DFT results

With r2SCAN+rVV10//rev-vdW-DF2, we obtain for the elementary step SiH$_{3}$Cl* → SiH$_{2}$Cl* + H* on the Ni/Si-terminated NiSi(111) surface precovered by 1.9 acac nm⁻² (1.54 nm² cell, acac: acetylacetonate) (remark: the same calculation in rev-vdW-DF2 missed its lab check on clean surfaces' barriers; getting through the layer probably has a higher barrier; the top lies below the separated reactants or products) a transition-state energy relative to the adsorbed reactant of -0.02 eV, an E$_{a}$,rev (from separately adsorbed products) of 1.15 eV and a transition-state level on the energy profile, with the gas-phase reactant as zero of -0.52 eV.
Calculations on zirconium replacing tungsten in WN in Pm$\bar{3}$m, No. 221 with PBEsol on r2SCAN geometries (remark: not checked against measurements) yield a solution energy of Zr relative to bulk Zr and bulk W of -0.71 eV.